DFT results

PET-MAD-S 1.6+D3(BJ) (machine-learned potential) run on trigonal Ga4Se3S (space group P3m1), neutral Se-on-S antisite (Se_S), supercell size: 32 atoms, reference: pure elements finished: energy of formation = 0.24 eV